First-principles data

[HSE06 ΔSCF on r²SCAN+rVV10 geometries] CH3-terminated amorphous SiO2 (4.1 Si-CH3 nm⁻²), F atom (in C5H2F6O2; bonded to C; one of 6 alike) of reacted hexafluoroacetylacetone (enol) (turned into C6H5F6O2 (with CH3 from the slab, on Si)), surface coverage 0.69 nm⁻² (remark: not checked against measurements; one small patch, and a learned potential made the glass; other products may be lower): core-level F 1s binding-energy shift (relative to F bonded to C in gaseous Hhfac, 1.34 Å from its heavy neighbour) = -1.38 eV
[PBEsol ΔSCF on r²SCAN+rVV10 geometries] pristine (-111) facet of m-HfO2, F atom (bonded to C, and to Hf of the surface) of intact adsorbed hexafluoroacetylacetone (enol), surface coverage 0.76 nm⁻² (remark: not checked against measurements; at best metastable, as a reacted form is lower): core-level F 1s binding-energy shift (relative to F bonded to C in gaseous Hhfac, 1.32 Å from its heavy neighbour) = -1.51 eV
[PBEsol ΔSCF on r²SCAN+rVV10 geometries] a-Al2O3 (7.2 OH/nm²), F atom (bonded to Cl, and to Al of the surface) of intact adsorbed ClF3, surface coverage 0.90 nm⁻² (remark: not checked against measurements; one small patch, and a learned potential made the glass; the surface is metastable, as it has a lower form; at best metastable, as a reacted form is lower): core-level F 1s binding-energy shift (relative to F bonded to Cl in gaseous ClF3, 1.71 Å from its heavy neighbour) = -2.64 eV
[PBEsol ΔSCF on r²SCAN+rVV10 geometries] bare Si(100), with buckled dimers (p(2×2)), F atom (bonded to Si of the surface) of reacted HF (split into F (on Si) and H (on Si)), coverage 0.85 per nm² (remark: not checked against measurements; other products may be lower): core-level F 1s binding-energy shift (relative to F bonded to H in gaseous HF) = -3.76 eV